First-principles data

Within r²SCAN on HSE06 geometries, a defect pair of a Nb-for-Hf substitution and the O vacancy in monoclinic HfO2 (charge -1, spin 1, on the O site with 4 Hf at a mean 2.20 Å, about C1 symmetry, nucleus: O with 2 Hf at 2.00 to 2.07 Å and 1 Nb at 2.14 Å, 2.14 Å from the atom with the most spin) (remark: in a test radical the isotropic part was over 25% off the all-electron value) is found to have a Fermi contact hyperfine coupling a_iso of ¹⁷O of -1.84 MHz and an anisotropic part b of the ¹⁷O hyperfine interaction (A∥ = a_iso + 2b) of -1.84 MHz.

Within HSE06, a Rh interstitial defect in alpha-Al2O3 (charge +1, spin 1, about S6 symmetry, nucleus: O with 4 Al at 1.85 to 1.98 Å, 4.66 Å from the atom with the most spin, mean of 6 alike) is found to have a Fermi contact hyperfine coupling a_iso of ¹⁷O of -1.35 MHz, an anisotropic part b of the ¹⁷O hyperfine interaction (A∥ = a_iso + 2b) of -0.28 MHz, a ¹⁷O quadrupolar coupling constant CQ of 2.36 MHz, an electric field gradient asymmetry parameter of 0.59, a site spin magnetisation (Voronoi-cell integration) of 0.003 electrons and a p-orbital spin population in the atom's PAW sphere of 0.002 electrons.

A defect pair of a N-for-O substitution and a Ti-for-Zr substitution in monoclinic ZrO2 (charge +2, spin 1/2, on the O site with 3 Zr at a mean 2.09 Å, about C1 symmetry, nucleus: O with 1 Ti at 1.94 Å and 2 Zr at 2.14 to 2.23 Å, 2.47 Å from the atom with the most spin) was studied in PBEsol on HSE06 geometries, where its Fermi contact hyperfine coupling a_iso of ¹⁷O equals -9.68 MHz, its anisotropic part b of the ¹⁷O hyperfine interaction (A∥ = a_iso + 2b) equals -10.9 MHz, its ¹⁷O quadrupolar coupling constant CQ equals -1.30 MHz and its site spin magnetisation (Voronoi-cell integration) equals 0.072 electrons.